First-principles data

| crystal | symmetry | system | lab value | theory | remark | result |
|---|---|---|---|---|---|---|
| AlCu | P6/mmm | - | - | AM05 | - | density of states within about 0.2 eV of the Fermi level 0.306 states/eV per atom |
| Li3PO4 | P-43m | - | Li3PO4 (phase not stated): formation enthalpy = -2095.8 kJ/mol (298.15 K) | DFT-PBEsol | - | formation energy -2.32 eV per atom |
| CaRh3SiGe | P-6m2 | - | - | DFT-HSE06 | - | computed band gap 0.00 eV |
| InAlPAs | R3m | +1% (0001) biaxial strain | - | PET-MAD-S 1.6 (machine-learned potential) | - | mean lattice thermal conductivity at 300 K 32.27 W/(m K); lattice thermal conductivity across the c axis at 300 K 33.93 W/(m K); lattice thermal conductivity along the c axis at 300 K 28.94 W/(m K); mean lattice thermal conductivity at 300 K with a single isotope of each element 32.33 W/(m K) |
| Ag2GaBSSe3 | P1 | +2% biaxial strain in the (001) plane | - | DD-RSH-CAM | - | computed smallest direct gap 2.446 eV |
| FeRuCuAl3 | I4/mmm | - | - | DFT-HSE06 | - | volume 12.7 Å³ per atom |
| LuAlO3 | P21/m | - | - | mTASK | - | computed smallest direct gap 7.271 eV |
| Al3NP2 | C222 | - | - | DFT-PBEsol | - | volume 16.4 Å³ per atom |
| V4Ga2CN | P-3m1 | - | - | DFT-PBEsol | - | lowest optical phonon at the zone centre (negative if imaginary) 98.69 cm⁻¹; resistivity from phonons at 300 K (in the basal plane) 15.61 μΩ cm; resistivity from phonons at 300 K (along c) 91.08 μΩ cm; electron-phonon coupling constant λ 0.272; electrons' mean free path at 300 K 6.293 nm |
| Ca3Bi2 | R-3 | - | Ca3Bi2 (phase not stated): formation enthalpy = -126 kcal/mol (298 K) | DFT-HSE06 | doubtful: it includes the strain energy of another functional's geometry | formation energy -0.99 eV per atom |
| Ruddlesden-Popper Sr3Fe2O6 | - | shear strain of +1.5% between the [001] and [110] directions | - | DFT-r2SCAN | not the ground state | computed band gap 0.00 eV |
| Ba2ScO3F | P4/nmm | uniaxial [001] strain of -1.6% | - | DFT-HSE06 | - | computed band gap 5.12 eV |
| BaRuIrGe2 | I-4m2 | - | - | DFT-PBEsol | - | resistivity times mean free path, ρλ (in the basal plane) 30.11 10⁻¹⁶ Ω m²; resistivity times mean free path, ρλ (along c) 12.43 10⁻¹⁶ Ω m²; Poisson's ratio (Hill average) 0.217; longitudinal speed of sound in a polycrystal 4.053 km/s; transverse speed of sound in a polycrystal 2.437 km/s; elastic Debye temperature 294.9 K |
| BaFeAsO6 | P312 | - | - | DFT-PBEsol | not the ground state | bulk modulus 111 GPa |
| Zn2Sn2As3Sb | C2 | - | - | SG4 | - | bulk modulus 58 GPa |
| TaIrRhNi | Pmmm | - | - | mBEEF | - | formation energy -0.57 eV per atom |